{"compound": "the Σ33 (441)[1-10] symmetric tilt grain boundary in fcc Rh", "method": "DFT-PBEsol", "remark": "the same calculation in r2SCAN missed its lab check; a lower structure may exist; may depend on the cell's size", "excess energy of the grain boundary per unit area [J m⁻²]": 1.522}
{"compound": "Σ7 (321)[-111] symmetric tilt grain boundary in bcc Nb", "method": "RPBE", "remark": "the same calculation in r2SCAN missed its lab check", "excess energy of the grain boundary per unit area [J m⁻²]": 0.975}
{"compound": "the Σ27 (115)[1-10] symmetric tilt grain boundary in bcc W", "method": "DFT-r2SCAN", "remark": "this method missed its lab check", "excess energy of the grain boundary per unit area [J m⁻²]": 2.909, "area-normalised excess volume [Å]": 0.35}
{"compound": "(112̄3) twin grain boundary in WC-structure TaN", "method": "RPBE", "remark": "not checked against measurements", "excess energy of the grain boundary per unit area [J m⁻²]": 2.358}
{"compound": "Σ13 (320)[001] symmetric tilt grain boundary in CsCl-type RuAl", "method": "DFT-r2SCAN", "remark": "not checked against measurements; may depend on the cell's size", "excess energy of the grain boundary per unit area [J m⁻²]": 1.554, "area-normalised excess volume [Å]": 0.25}
{"compound": "the Σ29 (730)[001] symmetric tilt grain boundary in bcc Fe", "method": "RPBE", "remark": "the same calculation in r2SCAN missed its lab check", "excess energy of the grain boundary per unit area [J m⁻²]": 1.662}
{"compound": "the Σ3 (112)[1-10] symmetric tilt grain boundary in bcc Ta", "method": "DFT-r2SCAN", "remark": "this method missed its lab check", "excess energy of the grain boundary per unit area [J m⁻²]": 0.256, "excess volume normalized by grain boundary area [Å]": 0.04}
{"compound": "high-angle Σ5 (210)[001] symmetric tilt GB of fcc Al", "method": "DFT-PBEsol", "remark": "the same calculation in r2SCAN missed its lab check", "excess energy of the grain boundary per unit area [J m⁻²]": 0.570}